{"compound": "S4SnTi", "space_group": "P-6m2", "method": "r2SCAN+D3(BJ)", "formation energy [eV per atom]": -0.8}
{"compound": "PbSb2Sn", "space_group": "R3m", "method": "PBE+D3(BJ)", "formation energy [eV per atom]": 0.2}
{"compound": "CoO6Sr2Te", "space_group": "I4/m", "method": "PBEsol", "formation energy [eV per atom]": -1.9}
{"compound": "L12 Fe3Pd", "space_group": "Pm-3m", "method": "r2SCAN", "remark": "doubtful: it includes the strain energy of another functional's geometry", "formation energy [eV per atom]": 0.0}
{"compound": "BiSn", "space_group": "Cmce", "method": "r2SCAN", "formation energy [eV per atom]": 0.2}
{"compound": "MoO9W2", "space_group": "P-3m1", "method": "r2SCAN", "formation energy [eV per atom]": -2.2}
{"compound": "F12HfK2W", "space_group": "Cmmm", "method": "LDA", "formation energy [eV per atom]": -3.3}
{"compound": "GeN4SnZn2", "space_group": "Pc", "method": "PET-OMat-S+D3(BJ) (machine-learned potential)", "formation energy [eV per atom]": -0.2}
{"compound": "GdRh4B4", "space_group": "P42/nmc", "method": "PBE+U", "formation energy [eV per atom]": -0.6}
{"compound": "H2NiO2", "space_group": "P3m1", "method": "LDA", "remark": "not the ground state; doubtful: it includes the strain energy of another functional's geometry", "formation energy [eV per atom]": -0.8, "experiment": "H2NiO2 (P-3m1): formation enthalpy = -129.1 kcal/mol (298 K, EMF and calorimetry)"}
{"compound": "AlGaIn2N4", "space_group": "Cm", "method": "PET-MAD-S 1.6 (machine-learned potential)", "formation energy [eV per atom]": -0.5}
{"compound": "VGeSi", "space_group": "I4mm", "method": "SevenNet-0 (machine-learned potential)", "formation energy [eV per atom]": -0.3}
{"compound": "Al4As5Ga", "space_group": "Cm", "method": "PET-OMAD-S (machine-learned potential)", "formation energy [eV per atom]": -0.4}
{"compound": "Th2Zn17-type Fe15Ga2Nd2", "method": "PBE", "formation energy [eV per atom]": 0.0}
{"compound": "AgBiPCl", "space_group": "Pmn21", "method": "r2SCAN", "remark": "doubtful: it includes the strain energy of another functional's geometry", "formation energy [eV per atom]": -0.3}
{"compound": "C4CrTi6Zr", "space_group": "P-6m2", "method": "PET-OMat-S (machine-learned potential)", "formation energy [eV per atom]": -0.6}
{"compound": "GeSiSn2", "space_group": "R3m", "method": "RPBE", "formation energy [eV per atom]": 0.2}
{"compound": "LuO3Y", "space_group": "P3m1", "system": "P3m1 order with 17% unlike pairs", "method": "vdW-DF-cx", "remark": "doubtful: it includes the strain energy of another functional's geometry", "formation energy [eV per atom]": -3.9}
{"compound": "AlGaN2", "space_group": "Pmma", "method": "MACE-MPA-0 (machine-learned potential)", "remark": "doubtful: it includes the strain energy of another functional's geometry", "formation energy [eV per atom]": -0.5}
{"compound": "CGeW2", "space_group": "P63/mmc", "method": "MACE-MPA-0 (machine-learned potential)", "formation energy [eV per atom]": 0.1}
{"compound": "Al2LuO6Y", "space_group": "Fm-3m", "method": "PBE", "formation energy [eV per atom]": -3.1}
{"compound": "AgAuNiPd", "space_group": "Cm", "method": "PBE", "formation energy [eV per atom]": 0.1}
{"compound": "ZrAl3-type InPd3", "system": "started as I4/mmm (form 1)", "method": "revPBE", "formation energy [eV per atom]": -0.5}
{"compound": "TaNb2VN4", "space_group": "R3m", "method": "PBE", "formation energy [eV per atom]": -1.0}
{"compound": "BeSe2Zn", "space_group": "R3m", "method": "PBE", "formation energy [eV per atom]": -0.7}
{"compound": "F2HLi", "space_group": "R-3m", "method": "SevenNet-0 (machine-learned potential)", "formation energy [eV per atom]": -2.3, "experiment": "formation enthalpy = -945.3 kJ/mol (298 K)"}
{"compound": "O4TiZr", "space_group": "P21", "method": "PBE", "formation energy [eV per atom]": -3.2, "experiment": "O4TiZr (Pbcn): formation enthalpy = -2024.1 kJ/mol (298 K)"}
{"compound": "SSeZn2", "space_group": "P3m1", "method": "SevenNet-0 (machine-learned potential)", "formation energy [eV per atom]": -0.8}
{"compound": "Cd3PAs", "space_group": "Cmme", "method": "AM05", "formation energy [eV per atom]": 0.2}
{"compound": "Al2AsP", "space_group": "R3m", "method": "r2SCAN", "formation energy [eV per atom]": -0.7}
{"compound": "As3GaIn2", "space_group": "P3m1", "method": "r2SCAN+D4", "formation energy [eV per atom]": -0.4}
{"compound": "AlMgNaO3", "space_group": "C2/c", "method": "MACE-MPA-0 (machine-learned potential)", "formation energy [eV per atom]": -2.4}